* orthorhombic Cu2ZnSiS2Se2 (space group Fmm2), B(Si), substituted fraction x = 1/4: HSE06 hybrid DFT (remark: doubtful: it includes the strain energy of another functional's geometry) substitution energy 1.8 eV
* tetragonal Zn4SnGeO8 (space group I-4m2), Bi(Zn), substituted fraction x = 1/8: r2SCAN meta-GGA substitution energy 3.3 eV
* CsGaSe2 (space group C2/c), Si substituting for Ga, 1 in 8: DFT (PBEsol) substitution energy 1.6 eV
* monoclinic La3PdCu3 (space group C2), Ba(La) (12-fold site), substituted fraction x = 1/15: r2SCAN meta-GGA substitution energy 0.8 eV
* tetragonal Y2CdSe4 (space group I41/amd), P(Se), substituted fraction x = 1/16: N12 (remark: doubtful: it includes the strain energy of another functional's geometry) substitution energy 2.4 eV
* Fe2TlS2 (space group I4/mmm), Ni substituting for Fe, 1 in 10: r2SCAN meta-GGA substitution energy 0.0 eV
* triclinic Cd3Tl2Sb3 (space group P-1), P(Sb) (next to 3 Cd and 1 Sb), substituted fraction x = 1/12: DFT (PBEsol) substitution energy 0.1 eV
* rhombohedral Ga7Te10 (space group R32), Al(Te) (site 1 of 5), substituted fraction x = 1/20: HSE06 hybrid DFT (remark: doubtful: it includes the strain energy of another functional's geometry) substitution energy 2.9 eV